Calculated properties

ZnLaSbO(102) surface (No. 129) by DFT (r2SCAN) → specific surface energy 0.54 J m-2
Nb8FeRh23 (P4/mmm) by DFT (r2SCAN) → crystal density 11.39 g/cm^3, signed distance to the hull of all other phases (positive above) 9 meV atom⁻¹, E_coh per atom 6.21 eV/atom, DOS at EF 0.52 per eV per atom
FePt3Sb8 (P2/m) by DFT (r2SCAN) → bulk modulus B0 102 GPa
Y2O2Te (yttrium oxytelluride) (No. 139), atoms: as cut by G0W0@r2SCAN → computed G0W0 band gap 2.25 eV
intermetallic PdCu5 (No. 65) by DFT (r2SCAN) → volume per atom 12.1 Å3/atom
copper cadmium aluminum sulfide CuCdAlS3 (No. 8), chromium substitutional on aluminum (CrAl) by the study of a defect (r2SCAN, along one configuration coordinate) → full width at half height of the defect luminescence band at room temperature 0.31 eV, defect Huang-Rhys factor S 10.3
C15 V2Zr (No. 227), non-spin-polarized by DFT (r2SCAN) → ΔHf 0.09 eV/atom
lanthanum nickel boride La2Ni5B4 (No. 12), (001) slab, non-spin-polarized by DFT (r2SCAN) → workfunction 2.55 eV
zirconium palladium antimonide Zr2PdSb3 (No. 115), (001) slab by RPBE (remark: on (001), nearest to Sb and Zr) → dissociative adsorption barrier of gas-phase H2 (RPBE) 1.10 eV, H2 dissociation TS energy (RPBE) 1.10 eV, RPBE dissociative adsorption energy of H2 (adjacent fragments) 0.61 eV
yttrium aluminum carbide YAlC (No. 63), (001) slab by DFT (r2SCAN) → workfunction 3.51 eV
potassium praseodymium fluoride KPrF4 (No. 62) by hybrid DFT (HSE06) (remark: 4f levels left out) → computed energy gap 9.54 eV
ordered Mg0.9375Hg0.0625SnAsP (No. 5) by HSEsol → computed Eg (with SOC) 1.54 eV, crystal density 4.20 g/cm^3, signed distance to the hull of all other phases (positive above) 13 meV atom⁻¹